Computed values

With HSE06, we obtain for BaSr2Ca2Mg (I-4m2, tetragonal) an average DOS within approximately ±0.4 eV of the Fermi level of 0.955 states/eV per atom and a highest Gamma-point phonon wavenumber of the calculated cell of 170.7 cm⁻¹.